We ran rev-vdW-DF2 on 5-layer WS₂ stacked AbA CaC AbA BaB AbA from the bottom up (sites lettered from the bottom, anions in capitals) (remark: not checked against measurements; this method probably binds layers somewhat too strongly) and found that its binding energy per interface between layers is 22.71 meV/Å^2.
We ran rev-vdW-DF2 on the AbBcBbA BcCaCcB to AbBcBbA CaAbAaC sliding transition of a parallel MoGe₂N₄ bilayer (sites lettered from the bottom, anions in capitals) (remark: not checked against measurements; this method probably binds layers somewhat too strongly) and found that its binding energy between the layers is 20.96 meV/Å^2, its energy barrier to lateral sliding of the layers is 14.12 meV per unit cell and its sliding energy barrier per unit area is 1.799 meV/Å^2.
When WSe₂ (5L, AbA-BcB-CbC-BaB-AbA) (sites lettered from the bottom, anions in capitals) is calculated with rev-vdW-DF2 (remark: not checked against measurements; sensitive to the choice of valence shells), the binding energy per interface between layers is 22.79 meV/Å^2.
We ran r2SCAN+rVV10 on a bilayer of WSiGeN4 (N-Ge-N-W-N-Si-N from the bottom) on MoSi2N4 sliding from AbBcBbA BaAcAaB to AbBcBbA CbBaBbC stacking (sites lettered from the bottom, anions in capitals, strained to a common lattice) (remark: not checked against measurements) and found that its interlayer binding energy (in AbBcBbA BaAcAaB stacking) is 29.56 meV/Å², its sliding barrier (out of AbBcBbA BaAcAaB stacking) is 40.38 meV per unit cell, its sliding barrier per area (out of AbBcBbA BaAcAaB stacking) is 5.480 meV/Å², its sliding barrier (out of AbBcBbA CbBaBbC stacking) is 1.28 meV per unit cell and its peak interlayer shear stress (out of AbBcBbA BaAcAaB stacking) is 1161 MPa.
We ran optB86b-vdW on the van der Waals bilayer of monolayer GaSe-type AlSe on polar monolayer α-In₂Se₃-type Ga₂Se₃ (1×1 on 1×1 cells, the polar layer strained to fit, the polar layer's dipole towards GaSe-type AlSe, which lies on its fourfold side) (remark: not checked against measurements; sensitive to the choice of valence shells) and found that its binding energy between the layers is 19.14 meV/Å^2 and its distance from the top atomic plane of the lower layer to the bottom atomic plane of the upper layer is 3.250 Å.
We ran rev-vdW-DF2 on monolayer MoS2 on a polar monolayer of CuGaP2Se6 (2×2 on 1×1 cells, the polar layer strained to fit, the polar layer's dipole towards MoS2, which lies on its side with the Cu) (remark: not checked against measurements; sensitive to the choice of valence shells) and found that its binding energy between the layers is 19.23 meV/Å^2 and its distance from the top atomic plane of the lower layer to the bottom atomic plane of the upper layer is 3.290 Å.
We ran rev-vdW-DF2 on a bilayer of ZrSSe (S-Zr-Se from the bottom) on PtSe2 sliding from AbC AcB to AbC BaC stacking (sites lettered from the bottom, anions in capitals, strained to a common lattice) (remark: not checked against measurements; sensitive to the choice of valence shells) and found that its Eb (AbC BaC stacking) is 19.02 meV/Å^2, its sliding barrier out of AbC BaC stacking is 22.81 meV per unit cell, its sliding barrier per area out of AbC BaC stacking is 1.910 meV/Å^2, its sliding barrier out of AbC AcB stacking is 6.53 meV per unit cell and its max. interlayer shear stress τ_max leaving AbC BaC stacking order is 370 MPa.
We ran optB86b-vdW on the van der Waals bilayer of monolayer GaSe-type InS on polar monolayer α-In₂Se₃-type Ga₂Se₃ (1×1 on 1×1 cells, the polar layer strained to fit, the polar layer's dipole towards GaSe-type InS, which lies on its fourfold side) (remark: not checked against measurements; sensitive to the choice of valence shells) and found that its binding energy between the layers is 19.16 meV/Å^2 and its distance from the top atomic plane of the lower layer to the bottom atomic plane of the upper layer is 3.000 Å.